- AgAuPt₂ (space group C2/m), strained +1.12% in shear between [100] and [010]: PET-OMat-S (machine-learned potential) energy difference ΔE with respect to the unstrained lattice 0.137 meV/atom, shearing stress 0.246 GPa
- PbZrSr₂O₆ (space group P4/mmm): HSE06@PBE calculated direct gap Eg,dir 4.081 eV
- caesium copper trichloride (space group C222₁), biaxially strained by -0.5% in the (001) plane: HSE06 calculated VBM–CBM gap 0.68 eV [experiment: CsCuCl3 (perovskite): optical gap 2.2 eV (film, direct, UV-Vis Tauc plot)]
- Cu₂LaBaO₆ (space group P4/mmm): SevenNet-0 (machine-learned potential) bulk modulus B0 141 GPa